BaTlAs (P3m1) | DFT-HSE06 (remark: doubtful: it includes the strain energy of another functional's geometry) | heat of formation -0.80 eV atom⁻¹
LaAlO3 (lanthanum aluminum oxide) (C2/c) | DFT-r2SCAN | heat of formation -3.55 eV atom⁻¹; vs measured: La2Al2O6 (R-3c): formation enthalpy -3588 kJ/mol (298 K)
Zr4Pt2Pd2Al3Ga (Imm2) | SG4 (remark: doubtful: it includes the strain energy of another functional's geometry) | heat of formation -0.85 eV atom⁻¹
Pb3O4 (P42/mbc) | vdW-DF-cx (remark: doubtful: it includes the strain energy of another functional's geometry) | heat of formation -1.05 eV atom⁻¹; vs measured: formation enthalpy -734.7 kJ/mol, or -1.088 eV/atom (tetragonal, 298 K)
Hf2N2O (P21/m) | DFT-HSE06 | heat of formation -2.22 eV atom⁻¹
Na2LiRhH6 (Fm-3m) | MS-B86bl (remark: doubtful: it includes the strain energy of another functional's geometry) | heat of formation -0.32 eV atom⁻¹
TiSTe (R-3m), isolated sheet, 1L | PET-OMAD-S (machine-learned potential) (remark: doubtful: it includes the strain energy of another functional's geometry) | heat of formation -1.04 eV atom⁻¹
LaU3As4 (Pm-3m) | DFT-PBEsol | heat of formation -0.75 eV atom⁻¹
Ti3Ni5 (Amm2) | MACE-MPA-0 (machine-learned potential) | heat of formation -0.37 eV atom⁻¹
Zr4Co3RuSi4 (P-1) | DFT-HSE06 (remark: doubtful: it includes the strain energy of another functional's geometry) | heat of formation -0.76 eV atom⁻¹
rhombohedral bismuth iodide | DFT-r2SCAN (remark: doubtful: it includes the strain energy of another functional's geometry) | heat of formation -0.71 eV atom⁻¹; vs measured: formation enthalpy -150 kJ/mol (298 K)
RbCuO2 (C2/c) | MACE-MPA-0 (machine-learned potential) | heat of formation -1.12 eV atom⁻¹
FeCo2Pt5Ni2 (P4/mmm) | BEEF-vdW (remark: doubtful: it includes the strain energy of another functional's geometry) | heat of formation -0.09 eV atom⁻¹
Zr2Ti3Ni2 (C2/m) | r2SCAN+rVV10 | heat of formation -0.22 eV atom⁻¹
ZrMoN2 (P31m) | SCAN+rVV10 (remark: doubtful: it includes the strain energy of another functional's geometry) | heat of formation -1.25 eV atom⁻¹
RaAgSF (P4/nmm) | DFT-PBEsol | heat of formation -1.99 eV atom⁻¹